Simulation summary

1. Al3NiMg2 [P63/mmc, hexagonal]: DFT (r2SCAN) interband ε2 (3 eV) 18, interband ε2 (5 eV) 4.5